DFT results

We ran PBEsol (partly with r²SCAN force constants) + T-matrix on interstitial Li in C [Fd-3m] (charge +1) (remark: not checked against measurements; from a small supercell, whose images affect the defect strongly) and found that its lowest resonance frequency in phonon scattering from the phase shifts, including broad resonances is 26 THz. When the reaction Ru(C2H5)Cp(CO)2* → Ru(C2H5)(CO)2* + (Cp)* on Ru(0001) precovered with 5.0 C2H5 per nm² (1.59 nm² cell) is calculated with RPBE//rev-vdW-DF2 (remark: the layer rearranges into a higher form than its reference, and a lower one may exist; the search may have missed a lower arrangement of the layer; only an estimate, as no saddle converged; the reactant is unbound in this method, so this means little), the barrier height from the adsorbed reactant to the transition state is 1.00 eV. We ran r²SCAN + Kubo-Greenwood on PBEsol geometries on random vacancies on the Si sublattice of lanthanum disilicide (LaSi₂) [I4₁/amd] (6.2 per 100 lattice sites, or 9% of the Si sites, atoms at rest, averaged over directions) (remark: from only one cell) and found that its ρ_0 is 89.4 μΩ·cm and its concentration-normalised residual resistivity of the defects is 14 μΩ cm per % of sites. We ran rev-vdW-DF2//r²SCAN+rVV10 on the reaction O(surface) + Cl2(g) → 2 Cl(surface) + 1/2 O2(g) on Cl-substituted SrO-terminated tetragonal SrTiO₃(001), initially bare, with 2.5 O per nm² each swapped for 2 Cl (1.21 nm² cell) (remark: not checked against measurements; a rebuilt layer, which a real surface needn't reach) and found that its mean ΔE_rxn from zero up to this coverage is -2.20 eV. When the band of the O-H stretch of OH bonded to Ga (one mode per cell) at the reacting site after the step O-SiH3* + H2O → O-SiH2(OH)* + H2 (earlier: SiH3(NiPr2) binds at O-H and loses NiPr2 as HNiPr2) on amorphous InGaZnO₄ with a surface OH density of 6.9 nm⁻² (1.2 nm² cell) is calculated with rev-vdW-DF2 (remark: such values missed their lab check in r2SCAN+rVV10; one small patch, and a learned potential made the glass; the product may have lower forms), the harmonic wavenumber is 3667 cm^-1. When a nearest-neighbor Ti_{Hf}–Y_{Hf} pair in ordered Hf₀.₅Zr₀.₅O₂ [Pc] (polar orthorhombic phase, Hf and Zr in alternate (001) planes, charge 0, spin 1/2, about C1 symmetry, nucleus: Ti with 7 O at 1.87 to 2.35 Å, part of the defect, 2.14 Å from the atom with the most spin) is calculated with HSE (remark: transition-metal guests' couplings missed their lab check; a lower, rearranged state exists; much of the isotropic part may be the PAW potential's error; the orbital term is left out, and may be large), the principal value of A(⁴⁷Ti) with the smallest magnitude is 2.89 MHz, the ⁴⁷Ti hyperfine matrix eigenvalue with the second-largest absolute value is 3.42 MHz, the principal value of A(⁴⁷Ti) with the largest magnitude is 3.91 MHz and the core-polarization contribution to the ⁴⁷Ti isotropic hyperfine coupling is -2.10 MHz. We ran GGA-PBEsol on sulfur segregated at the Ru(0001)∥O-terminated α-quartz SiO₂(0001) coincidence interface (one solute atom per 0.82 nm², matched at 13:4 surface cells, rotated by 13.9°, SiO2 strained by -0.9% and -0.9%) (remark: the same calculation in r2SCAN missed its lab check; an idealized interface, with no sites tried inside the SiO2; the fracture surfaces are metastable; the bare oxygen-rich face may have a lower form) and found that its Rice-Wang ΔW_sep per solute, solute retained on the cleaved Ru surface (< 0 embrittling) is -2.05 eV. When the first transition state (TS1) along the pathway by which HF breaks the In–As bond of In(OH)₂(H₂O)-AsH₂ (a cluster representing InAs) in water (1 further explicit water, etchant at 1 mol/L, a path on which the metal first binds the new group; at this point: In-F forms and H transfer) is calculated with B3LYP-D4/C-PCM, the In-As bond distance (bond to the leaving group) is 2.577 Å, the magnitude of the imaginary vibrational frequency is 109 cm^-1, the In-F distance (forming bond) is 2.834 Å and the attack angle relative to the bond to the leaving group is 93 degrees. We ran DD-PBE0 on HSE06 geometries on a nearest-neighbor Au_{Si}–In_{Si} pair in c-silicon (charge -1, spin 1/2, about Cs symmetry, nucleus: Si with 3 Si at 2.32 to 2.35 Å and 1 Au at 2.35 Å, 4.13 Å from the atom with the most spin) and found that its atomic spin population (Voronoi partitioning) is 0.011 electrons. When an open-type step running in the [112̄] direction on the (111) facet with nitrogen termination of titanium nitride (TiN) [Fm3̄m] (unreconstructed, one layer high, from the vicinal (7 11 9) surface with terraces 13.4 Å wide, second lowest-energy edge termination in PBEsol at midway chemical potentials, whose least coordinated atom is N with 2 neighbours, stoichiometric) is calculated with RPBE on rescaled PBEsol geometries (remark: the same calculation in r2SCAN+rVV10 missed its lab check; a single point with large forces left, so relaxing it would change the energy; may include a rearrangement that the flat terrace's cell can't make; the unreconstructed terrace may be unstable against steps), the step energy per repeat unit along the edge is 782 meV and the ledge energy per unit length is 149.2 meV/Å. We ran RPBE on rescaled rev-vdW-DF2 geometries on O migration toward the Si-terminated (021) face of ZrSi₂ from below (axes c < a < b, 1.6 O atoms/nm², from its most stable site 2.58 to 5.16 Å deep to that up to 2.58 Å deep) (remark: not checked against measurements; not the effective barrier, as the route passes a lower minimum that would trap the atom) and found that its saddle-point energy relative to the initial site, ZPE not included is 0.66 eV. We ran LAK on r²SCAN geometries on an In atom (bonded to 4 O; 3.74 Å from the defect) at an O vacancy (charge +2; the missing O was bonded to 2 Ga and 1 Zn; nearest metals Zn at 2.6 Å, Ga at 2.9 Å, Ga at 3.0 Å, Zn at 3.1 Å and Zn at 3.2 Å) in non-crystalline In–Ga–Zn oxide with [In]:[Ga]:[Zn] = 1:1:2 (remark: such values missed their lab check, which had only other elements; a learned potential made the glass; includes a lasting rearrangement of the glass) and found that its ¹¹⁵In nuclear quadrupole coupling constant (C_Q) is 260 MHz. We ran HSE on a nearest-neighbor N_{O}–Ta_{Sn} pair in rutile tin dioxide (in its lowest form at each charge) (remark: the pair may not be bound; the supercell may bias an open shell's anisotropy; not checked against measurements) and found that its formation energy change ΔE_form at the VBM for defect charge +1 and a -1.5% hydrostatic change in cell volume is 22 meV, its formation energy change ΔE_form at the VBM for defect charge +1 and a +1.5% hydrostatic change in cell volume is -21 meV, its E_form(ε_biax = -2%) − E_form(ε_biax = 0), (001) plane, q = +1, E_F = E_V is 92 meV, its E_form(ε_biax = +2%) − E_form(ε_biax = 0), (001) plane, q = +1, E_F = E_V is -88 meV, its formation energy change ΔE_form at the VBM for defect charge +1 (uniaxial stress ∥ [100], -1% strain) is 6 meV and its formation energy change ΔE_form at the VBM for defect charge +1 (uniaxial stress ∥ [100], +1% strain) is -12 meV. When an O atom (neighbours Ga at 1.88 Å (which has 5 O), In at 2.08 Å (6 O), In at 2.22 Å (6 O)) in non-crystalline In–Ga–Zn oxide with [In]:[Ga]:[Zn] = 4:2:3 (defect-free, quenched sample 5, 1 eV broadening, energy scale calibrated to ZnO's measured peak) is calculated with r²SCAN with half a core hole (remark: such values missed their lab check; a learned potential made the glass), the rising-edge energy at 0.25 Mb in the O K-edge absorption spectrum is 531.37 eV, the center of mass of the O K-edge XAS spectrum between 528 and 548 eV is 538.59 eV, the location of the 1st of 2 maxima in the O K-edge absorption cross-section is 533.4 eV and the photon energy of O K-edge absorption peak 2 of 2 is 539.0 eV. We ran DD-RSH-CAM on the point defect C_{In} in ordered In₀.₅Al₀.₅P [P4̄m2] and found that its shortest C–P bond length, q = +1 is 1.99 Å, its magnitude of the C displacement from its lattice site for defect charge +1 is 0.02 Å, its shortest C–P bond length, q = 0 is 1.87 Å, its magnitude of the C displacement from its lattice site for defect charge 0 is 0.61 Å, its shortest C–P bond length, q = -1 is 1.83 Å and its magnitude of the C displacement from its lattice site for defect charge -1 is 0.85 Å. We ran r²SCAN ΔSCF on r²SCAN+rVV10 geometries on a C atom (in C8H13Pt; bonded to 3 H and C) of the adsorbed product of the step Pt(MeCp)Me3 → Pt(MeCp)Me2* + Me* on clean Cu(111) (coverage 1.14 per nm²) (remark: its lab check passed, but had no case like this; the product may have lower forms; the hole is probably overscreened in this small cell; a charge-transfer final state, so the main line may lie higher) and found that its BE(C 1s) relative to the Fermi edge with single-line experimental calibration is 285.60 eV. We ran LAK ΔSCF on r²SCAN geometries on a Zn atom (with a share of the trapped electrons; neighbours O at 1.94, 2.04 and 2.08 Å; nearest metal Zn at 2.40 Å; 4.01 Å from the defect) at interstitial H (charge -1; as a hydroxyl; nearest metals Zn at 2.3 Å, Zn at 2.3 Å, Ga at 2.4 Å, Zn at 2.4 Å and Zn at 2.6 Å) in amorphous GaZnO_x (Ga/Zn = 1/5) (remark: not checked against measurements; a learned potential made the glass; it may ionize in a larger cell; metals trap two of the electrons, and in HSE06 such forms are almost never as stable as charge +1; without the cell's charged background, about 0.2 eV higher per unit of positive charge) and found that its Zn 2p XPS binding energy shift vs. the mean over Zn atoms in the defect-free film is -0.67 eV. We ran harmonic transition-state theory on RPBE//rev-vdW-DF2 on the reaction CH3CH2I* → CH3CHI* + H* on Rh(111) precovered with 3.0 PF3 per nm² (1.01 nm² cell) (remark: the barrier may be too high, as the path starts above the reactants' lowest state; only an estimate, as no saddle converged; may be too fast, as any rise to the separated fragments isn't counted; a reactant or product has no intact minimum; further bonds break past the saddle) and found that its log10 of the forward rate constant in s⁻¹ at 200 °C is -0.5, its log10 of the forward rate constant in s⁻¹ at 300 °C is 1.8 and its log10 of the forward rate constant in s⁻¹ at 400 °C is 3.4. When a nearest-neighbor Bi_{Ge}–C_{Ge} pair in diamond-cubic germanium [Fd3̄m] (net spin 1 μB at charge 0 and 0 μB at charge -1) is calculated with r²SCAN (remark: one charge would lose its carrier to a band; from an extrapolated curve; such values missed their lab check), the lattice relaxation energy in charge state -1, starting from the relaxed structure of charge state 0 is 0.04 eV and the dimensionless Huang–Rhys coupling constant S for the defect relaxing in charge state -1 from its charge 0 geometry is 2.9. We ran GGA-PBEsol on F on C's site in 3C-SiC [F-43m] (charge +2, 1 unpaired electron) (remark: from a small supercell, whose images affect the defect strongly; rough, as an atom is too loosely held to be harmonic) and found that its on-site IFC of F (softest axis) is 1.7 eV/Å², its on-site IFC of F (intermediate axis) is 1.7 eV/Å² and its F self-force constant along the stiffest principal axis is 3.4 eV/Å². We ran r²SCAN on Cu on the Si site at the (114)[11̄0] symmetric tilt grain boundary in C11b WSi₂ (substituting for Si 0.7 Å from the boundary plane, one solute atom per 0.82 nm²) (remark: not checked against measurements) and found that its bulk-to-segregation-site energy difference for the solute, substitutional in bulk WSi₂ as reference (negative = exothermic segregation) is -0.53 eV. When a 3-layer stack of α-In2Se3-type In2S3 (fourfold side down) in AbBcA BcCaB CaAbC stacking (sites lettered from the bottom, anions in capitals) is calculated with rev-vdW-DF2 (remark: not checked against measurements; rough, as the gap is nearly or fully closed), the change in average atomic-site electrostatic potential from layer 1 to layer 2 (numbered from the bottom up) is -746.9 mV and the change in average atomic-site electrostatic potential from layer 2 to layer 3 (numbered from the bottom up) is -722.1 mV. We ran RPBE at r²SCAN's lattice on Al on Zn's site next to interstitial H in zinc-blende ZnS [F-43m] (charge 0, C3v symmetry, local vibrational mode: the 3rd highest of 5, 2-fold degenerate) and found that its harmonic frequency calculated in the 64-atom host supercell with one k-point is 422 cm^-1. When a nearest-neighbor Si_{Ga}–Si_{Ga} pair in cubic gallium phosphide (charge +1, C2v symmetry, local vibrational mode: the 3rd highest of 6, shared by the defect's Si and Si) is calculated with r²SCAN (remark: a nearby empty level may soften the modes too much), the harmonic wavenumber is 447 cm^-1, the harmonic frequency calculated in the 64-atom host supercell with one k-point is 452 cm^-1 and the harmonic vibrational wavenumber with ³⁰Si substituted for ²⁸Si at both Si atoms of the defect is 439 cm^-1. When the reaction Zr(CH3)2Cp2* → Zr(CH3)Cp2* + CH3* on Al-terminated D023-ZrAl3(110) is calculated with harmonic transition-state theory on optB88-vdW//rev-vdW-DF2 (remark: the same calculation in rev-vdW-DF2 missed its lab check on barriers; the barrier may be too low, as DFT didn't follow the whole path; the barrier may be far too high, as the path may not begin at the reactant's lowest pose), the log10 of the forward rate constant in s⁻¹ at 200 °C is 7.4, the log10 of the forward rate constant in s⁻¹ at 300 °C is 8.5, the log10 of the forward rate constant in s⁻¹ at 400 °C is 9.2, the log10 of the backward rate constant in site⁻¹ s⁻¹ at 300 °C and unit coverages is 1.1 and the log10 of the reactive sticking coefficient at 300 °C is -3.0. When an O atom (bonded to 2 Si of the surface) of adsorbed atomic O on (100)-oriented Si₀.₅Ge₀.₅ with a bare surface (tilted dimers, p(2×2) superstructure) (coverage 0.82 per nm²) is calculated with r²SCAN ΔSCF on r²SCAN+rVV10 geometries (remark: one random arrangement of the alloy; a bond of the surface opens), the O 1s core ionization energy (relative to the vacuum level of the surface with no adsorbate, calibrated using one experimental peak) is 536.12 eV. We ran HSE06 on r²SCAN geometries on Zn substituting for Ga at the Ga core of a 30° Shockley partial in gallium antimonide (GaSb) [F4̄3m] (Burgers vector 1/6⟨112⟩, line along ⟨110⟩, glide plane (111), core structure: glide set, with its core atoms paired along the line, one defect per 17.3 Å of line) (remark: not checked against measurements; an electronic state is unsure) and found that its ground-state charge of the core-segregated defect with E_F at the middle of the band gap is -1 e and its equilibrium charge state q in the bulk for E_F = E_VBM + E_g/2 is -1 e. When the reaction Ni(tmeda)(CH3)Cl* + H* → Ni(tmeda)Cl* + CH4* on Al-terminated Ni2Al3(10-11) (tmeda: tetramethylethylenediamine) is calculated with harmonic transition-state theory on r²SCAN+rVV10//rev-vdW-DF2 (remark: the same calculation in rev-vdW-DF2 missed its lab check on barriers; the barrier may be far too high, as the path may not begin at the reactant's lowest pose; only an estimate, as no saddle converged; further bonds break past the saddle), the log10 of the backward rate constant in site⁻¹ s⁻¹ at 300 °C and unit coverages is -14.4. We ran r²SCAN on an O atom (bonded to 2 In and 1 Ga; 3.48 Å from the defect) at an O vacancy (charge 0; the missing O was bonded to 2 Ga and 1 Zn; nearest metals Ga at 1.5 Å, Ga at 1.6 Å, Zn at 2.2 Å, Zn at 3.6 Å and Zn at 3.6 Å) in amorphous In-Ga-Zn oxide (In:Ga:Zn = 1:4:1) (remark: such values missed their lab check; a learned potential made the glass) and found that its C_Q (e²qQ/h) of ¹⁷O is 5.45 MHz and its EFG tensor asymmetry is 0.45. When the point defect Ni_{Ti} in rutile titanium dioxide (net spin 0 μB at charge 0 and 1 μB at charge -1) is calculated with HSE (remark: the same atoms are lower as another defect; the spin is unsure; a lower electronic state was found; depends on the cell's size; from an extrapolated curve; such barriers missed their lab check, and real ones can be far lower), the classical electron capture barrier at charge 0 from the configuration coordinate diagram is 1.08 eV. When an O atom (bonded to 3 In at 2.07 to 2.09 Å) in non-crystalline In–Ga–Zn oxide with [In]:[Ga]:[Zn] = 10:1:1 (defect-free, quenched sample 6) is calculated with r²SCAN with semicore states (remark: such values missed their lab check; a learned potential made the glass), the C_Q (e²qQ/h) of ¹⁷O is 4.85 MHz. When the Σ9 (114) twin boundary in B20 CoSi is calculated with RPBE (remark: not checked against measurements), the GBE (grain boundary energy) is 1.286 J/m2.